Simulation summary

Formula; System; Functional; Remark; Shortest bond from adsorbate O to surface Ti [Å]
adsorbed O2 on the NH-terminated TiN(111) surface, with NH groups occupying all of the next N positions; adsorbed without dissociation, 1.08/nm²; vdW-DF2; "an idealized termination; a bond of the surface opens"; 1.88